compound, theory, remark, result
one Br atom on free-standing graphene with a Stone-Wales defect, rev-vdW-DF2 on r2SCAN+rVV10 geometries, "r2SCAN+rVV10 missed the one such barrier measured; bonds of the sheet break open; partly strain, at r2SCAN+rVV10's lattice constant", "transition-state energy for permeation relative to the free atom 6.24 eV; transition-state energy for crossing the sheet vs. ½ Br2 7.48 eV; energy relative to an adatom on the pristine sheet, at the transition state for passing through 7.10 eV"
Cs single atom + V_S(top) in free-standing 1T-HfS2 monolayer, RPBE on r2SCAN+rVV10 geometries, the same calculation in r2SCAN+rVV10 missed its lab check; may not be converged, "transition-state energy for penetration relative to the free atom 3.90 eV; transition-state energy for passing through the sheet, relative to an adatom on the pristine sheet 6.37 eV"
"one N atom on a free-standing h-BN sheet one atomic layer thick with a hole made by removing one six-membered ring, its 6 edge atoms each bearing a single H", HSE06-D3(BJ) on r2SCAN+rVV10 geometries, "r2SCAN+rVV10 missed the one such barrier measured; changing places with one of the sheet's atoms may be far easier; partly strain, at r2SCAN+rVV10's lattice constant", "transition-state energy for permeation relative to the free atom 0.73 eV; transition-state energy for crossing the sheet vs. ½ N2 5.60 eV; energy relative to an adatom on the pristine sheet, at the transition state for passing through 0.93 eV"
one Si atom on free-standing pristine graphene, HSE06-D3(BJ) on r2SCAN+rVV10 geometries, "r2SCAN+rVV10 missed the one such barrier measured; bonds of the sheet break open; partly strain, at r2SCAN+rVV10's lattice constant", transition-state energy for permeation relative to the free atom 6.45 eV